DFT results

We ran DFT (r2SCAN) on orthorhombic HfW2N4 (space group Pmc2_1) and found that its density ρ is 12.66 g/cc, its E_hull (compound itself excluded from the hull) is 54 meV per atom and its cohesive energy is 7.01 eV atom⁻¹.

We ran DFT (r2SCAN) on a (11-20) slab of rhombohedral NbW3 (space group R-3m) and found that its work function is 4.7 eV.

We ran DFT (r2SCAN) on orthorhombic MgZnNBr (space group Pna2_1) and found that its clamped-ion dielectric permittivity ε(∞) is 4.07, its wavenumber of the lowest optical phonon at the Γ point is 53 cm^-1, its highest zone-centre phonon wavenumber with the longitudinal-optical (LO) correction is 775 cm^-1 and its mean infrared-active phonon frequency is 95 cm^-1.

We ran r2SCAN+U on triclinic VMo3O11F (space group P1) and found that its ΔHf is -2.0 eV atom⁻¹.